Simulation summary

formula, space group, system, method, remark, result
SrNaSb, "F-43m, no. 216", -, PET-MAD-S 1.6 (machine-learned potential), -, bulk modulus 26 GPa
TiAl₂CaO₆, "R3, no. 146", -, r²SCAN, -, calculated smallest direct gap 3.650 eV
CaSr₂O₃, "P-3m1, no. 164", -, r²SCAN, without LO-TO splitting, highest zone-center phonon 478 cm-1
H3OCl, R3m, -, r2SCAN+D3(BJ), -, formation energy -1.0 eV/atom
AuPd, "R-3m, no. 166", -, RPA@r2SCAN, -, formation energy -0.1 eV/atom
Zn₂HgBeS₄, "R3m, no. 160", "+1.5% strain along the [1-100] axis, no transverse cell relaxation", r²SCAN, -, static dielectric constant 11
Ni₃IrZr₂, "R-3m, no. 166", -, TM, -, density of states within about 0.2 eV of the Fermi level 0.874 states/eV per atom
Ga₂NiCuCa, "I-4m2, no. 119", -, GGA-PBEsol, -, bulk modulus 80 GPa
Be3ZnSe4, P-43m, at 10 GPa, vdW-DF3-opt1, -, volume 16 Å³/atom
Heusler Co₂TiGe, -, under biaxial strain of -1% in the (110) plane, r²SCAN, -, density 8.206 g/cm³; mean distance to the nearest neighbour 2.487 Å; shortest distance from Ge to its first shell of neighbours 2.487 Å; longest distance from Ge to its first shell of neighbours 2.518 Å; strain normal to the (110) plane 0.697 %
GaZn₂CuTe₄, "I-42m, no. 121", under biaxial strain of +1.6% in the (100) plane, MACE-MPA-0 (machine-learned potential), -, lowest optical phonon at the zone centre (negative if imaginary) 55.42 cm⁻¹
In2Al3N3P2, R3m, -, LDA, -, density of states within about 0.2 eV of the Fermi level 0.117 states/eV per atom